Simulation summary

| compound | case | theory | remark | result |
|---|---|---|---|---|
| bare InP(110) | etch step (*Br)(*P)InBr2 → the surface without it + InBr3(g) (InBr3 leaving; once the site has reacted with 3 Br2), 1.47 nm² cell | r2SCAN+rVV10 | not checked against measurements | ΔE to the separated products 1.55 eV; E_des of the gaseous product 2.00 eV |
| otherwise clean GaN(10-10) | reaction CH3* + H* → CH4(g) (recombinative desorption) at two bonded surface atoms (In-CH3 and N-H), 1.32 nm² cell | RPBE//r2SCAN+rVV10 | not checked against measurements | reaction energy including product desorption 1.41 eV; pre-desorption reaction energy (to adsorbed products) 1.49 eV; product desorption energy -0.08 eV |
| amorphous Zr₂Al₂O₇ network | reaction Zr-O + HCl → Zr-Cl + H-O of one molecule with one Zr-O bond, mean from a sample of 3 typical bonds | rev-vdW-DF2 on r2SCAN+rVV10 geometries | the same calculation in r2SCAN+rVV10 missed its lab check on reaction energies; a learned potential made the glass; the search is unsure in glasses with a metal; many such bonds gave no path; at some sites the attacked bond doesn't fully break; at some sites it includes a lasting rearrangement of the glass | energy of the product minus that of the free molecule plus the empty glass 2.22 eV |
| the reaction CH3CC* → CH2CC* + H* on Co/Si-terminated CoSi2(110) | - | r2SCAN+rVV10//rev-vdW-DF2 | not checked against measurements | reaction energy with each species adsorbed separately 0.24 eV |
| bare GaAs(110) slab | etch step *AsH2 + *AsH → *As + AsH3(g) (AsH3 forming from AsH2 and a neighbouring AsH; once the site has reacted with 3 HCl), simulation cell of 1.35 nm² | HSE06-D3(BJ)//r2SCAN+rVV10 | not checked against measurements; other bonds change too; the initial surface may have a lower form | reaction energy (to the separated products, at the best site found) 1.02 eV |
| N₂H₄(ads) → NH₂NH(ads) + H(ads) on Ru(101̄5) with 0.6 nm⁻² of preadsorbed para-cymene | 1.69 nm² cell, cymene: p-cymene | optB88-vdW//rev-vdW-DF2 | not checked against measurements; the search may have missed a lower arrangement of the layer | reaction energy with each species adsorbed separately -0.39 eV |
| CH₂CH* → CH₂C* + H* step on the (001) face of Al/Cu-terminated η2-CuAl, indexed with b < c < a | - | r2SCAN+rVV10//rev-vdW-DF2 | not checked against measurements | reaction energy with each species adsorbed separately 0.68 eV |
| the reaction NH3* + O* → NH2* + OH* on Al/Cu-terminated θ-CuAl2(101) | - | RPBE//rev-vdW-DF2 | not checked against measurements | reaction energy with each species adsorbed separately 0.10 eV |
| alpha-AlF₃ (011̄2), 5-fold coordinated site | ligand transfer F* + AlCl(CH3)2 → Cl* + AlF(CH3)2, which hands Cl to a top Al atom (originally bonded to 5 F), surface area of 1.92 nm² per cell | ωB97M-V//r2SCAN+rVV10 | not checked against measurements; the ligand ends on another atom | net reaction energy including product desorption, relative to the separated reactants 0.10 eV |
| SiHCl₃* → SiHCl₂* + Cl* step on PtSi(011) with Si termination, axes b < a < c, and 5.1 F per nm² preadsorbed | in-plane cell area 1.58 nm² | RPBE//rev-vdW-DF2 | not checked against measurements; the surface itself rearranges; the layer rearranges into a higher form than its reference, and a lower one may exist | reaction energy with each species adsorbed separately 0.84 eV |
| reaction H2* + Br* → HBr* + H* on Si-terminated ZrSi2(021) (axes c < a < b) | - | rev-vdW-DF2 | not checked against measurements | reaction energy with each species adsorbed separately 1.05 eV |
| the reaction SiHCl3* → SiHCl2* + Cl* on Ni/Si-terminated NiSi(111) precovered with 0.6 iPr-dad per nm² | 1.54 nm² cell, iPr-dad: 1,4-diisopropyl-1,4-diazabutadiene | optB88-vdW//rev-vdW-DF2 | not checked against measurements | reaction energy with each species adsorbed separately -1.49 eV |
| surface reaction C₂H₅* → CH₃* + CH₂* on C54 TiSi₂(131) (Si/Ti termination, a < b < c setting) | - | rev-vdW-DF2 | not checked against measurements | reaction energy with each species adsorbed separately -0.11 eV |
| reaction Si2H6* → 2 SiH3* on Rh(211) precovered with 1.7 hfac per nm² | 1.78 nm² cell, hfac: hexafluoroacetylacetonate | RPBE//rev-vdW-DF2 | not checked against measurements; an adsorbed state may be short-lived; only a state on top of the layer, and a chemisorbed one may have been missed; it may split as it lands; the layer has a lower arrangement that the search missed; the search may have missed a lower arrangement of the layer | reaction energy with each species adsorbed separately -3.85 eV |
| reaction Hf(CH3)2Cp2* → Hf(CH3)Cp2* + CH3* on Si-terminated HfSi(210) (axes b < c < a) | - | rev-vdW-DF2 | this method puts whole depositions too far uphill | reaction energy with each species adsorbed separately -0.34 eV |
| clean (110) surface of W | reaction InMe3 → InMe2* + Me* (dissociative adsorption), A = 1.13 nm² per surface cell | RPBE//r2SCAN+rVV10 | not checked against measurements; other bonds change too | E_rxn (product vs. separated reactants) -2.20 eV |
| otherwise unpassivated InSb(110) surface | reaction Cl* + H* → HCl(g) (recombinative desorption) at two bonded surface atoms (In-Cl and Sb-H), A = 1.80 nm² per surface cell | rev-vdW-DF2//r2SCAN+rVV10 | not checked against measurements | reaction energy including product desorption 0.84 eV; pre-desorption reaction energy (to adsorbed products) 0.45 eV; product desorption energy 0.39 eV |
| Ge(111) with a monolayer of H (one on each outermost Ge atom) | etch step F2(g) → F (on a further Ge) + F (on the site's own Ge), with the surface's Ge-Ge and Ge-Ge (the named bond) parted, and Ge-H formed (the first reaction of F2 near the Ge-Ge back bond of (*Ge)3GeH), simulation cell of 1.25 nm² | rev-vdW-DF2//r2SCAN+rVV10 | not checked against measurements | energy of reaction (infinitely separated reactants to product) -4.23 eV |
| dissociation of adsorbed Al(CH₃)Br into adsorbed AlBr and CH₃ on the Al-terminated (110) surface of D0₂₃ ZrAl₃ | - | optB88-vdW//rev-vdW-DF2 | this method puts whole depositions too far uphill | reaction energy with each species adsorbed separately 0.42 eV |
| reaction Sc(acac)2* → Sc(CH3C(O)CHC(CH2)O)(acac)* + H* on Sc/Si-terminated ScSi(010) (axes c < a < b) | acac: acetylacetonate | optB88-vdW//rev-vdW-DF2 | this method puts whole depositions too far uphill | reaction energy with each species adsorbed separately -0.43 eV |
| low-cristobalite SiO₂(101) with 4.9 single silanol groups per square nanometre | reaction O-GeCl3* + Sb(SiMe3)3 → O-GeCl2(Sb(SiMe3)2)* + SiMe3Cl (ligand swap with a co-reactant; following O-H* + GeCl4 → O-GeCl3* + HCl; the grafted Ge is bonded to one O of the surface), A = 1.63 nm² per surface cell | ωB97M-V//r2SCAN+rVV10 | not checked against measurements | overall reaction energy, from separated reactants to separated products -1.38 eV; reaction energy at the most stable site found, from separated reactants to separated products -1.67 eV; reaction energy from separated reactants to adsorbed products, before desorption -2.08 eV; product desorption energy 0.70 eV |
| amorphous SiBCN containing 8 atomic percent hydrogen (modeled as Si₂₈B₂₄N₅₄C₈H₁₀) | reaction Si-N + CH3OH → Si-OCH3 + H-N of one molecule with one Si-N bond, single typical site: bond length 1.78 Å, Si under attack with 4 N neighbors, departing N with 3 Si neighbors and angles to the bond of 111° and 122° | rev-vdW-DF2 on r2SCAN+rVV10 geometries | the same calculation in r2SCAN+rVV10 missed its lab check on reaction energies; the glass is a bond-switching model; this glass's gap and easiest reactions may be those of defects | energy of the product minus that of the free molecule plus the empty glass 0.71 eV |
| dissociation of Si(CH₃)₂(OC(CH₃)(CHC(CH₃)(O)))* into acac* and Si(CH₃)₂* on the Cu(111) surface | acac: acetylacetonate | rev-vdW-DF2 | not checked against measurements | reaction energy with each species adsorbed separately 0.76 eV |
| β-Si₃N₄(0001) surface with 6.0 NH₂ groups and 6.0 NH groups per nm² | etch step (*N)2(*NH)Hf(NH2) + HF(g) → (*N)2(*NH)HfF + NH3(g) (HF replacing NH2; Hf in place of the reacting Si atom; the site also has a dative bond to *NH), simulation cell of 1.50 nm² | HSE06-D3(BJ)//r2SCAN+rVV10 | not checked against measurements | energy of the separated products relative to the separated reactants -1.30 eV; reaction energy from separated reactants to adsorbed products -1.77 eV; desorption energy of the gas-phase product 0.47 eV |